First-principles data

Crystal  Space group  Theory  Remark  Result
ordered In0.2Al0.8Sb0.2As0.8  Imm2  r2SCAN  -  mh* (harmonic average over directions) 0.242 m_0
MgSeO4  Pmn21  r2SCAN  -  mh* (harmonic average over directions) 2.399 m_0; ΔE (vs. Cmcm phase) 37.64 meV/atom
InAlO3  R3c  PBEsol  doubtful  mh* (harmonic average over directions) 2.690 m_0
KCaI3  R-3  r²SCAN+rVV10  doubtful  mh* (harmonic average over directions) 1.062 m_0
Cs2SN2  R-3m  WC  -  mh* (harmonic average over directions) 1.785 m_0
ordered HgSi0.5Ge0.5Se  Pc  vdW-DF2  doubtful: it relaxed to a cell whose proportions differ from the given one's by over 8%  mh* (harmonic average over directions) 0.592 m_0; Γ-point frequency of the computational cell's topmost phonon branch 272.9 cm-1
MgPb3S4  C2/m  r²SCAN+rVV10+SOC  -  mh* (harmonic average over directions) 0.214 m_0
LiLa2AuO2Se2  P-4m2  r²SCAN+D3(BJ)-ATM  -  mh* (harmonic average over directions) 0.548 m_0
YAgS2  P-421m  PBEsol  -  mh* (harmonic average over directions) 0.627 m_0; G_Hill 32.88 GPa; E_VRH 85.42 GPa; elastic stiffness c11 112.5 GPa; elastic stiffness c12 58.08 GPa
Fr2TlScCl6  Fm-3m  r2SCAN  -  mh* (harmonic average over directions) 0.725 m_0
RbBaSbCl6  P312  LDA  doubtful: it relaxed to a cell whose proportions differ from the given one's by over 8%  mh* (harmonic average over directions) 1.384 m_0; G_Hill 4.48 GPa; E_VRH 12.44 GPa; elastic stiffness c11 34.60 GPa; elastic stiffness c12 24.61 GPa
CdSiS3  R-3  r²SCAN+D3(BJ)-ATM  -  mh* (harmonic average over directions) 0.657 m_0
Rb3AuCl2  I4/mmm  MS1  -  mh* (harmonic average over directions) 1.187 m_0
CdZn4SeTe4  R3m  r2SCAN  -  mh* (harmonic average over directions) 0.306 m_0
K2Ca2BiAs  P4mm  rMS-RPBEl  doubtful  mh* (harmonic average over directions) 1.777 m_0
Rb2YScSe4  P2/m  MS2  -  mh* (harmonic average over directions) 0.462 m_0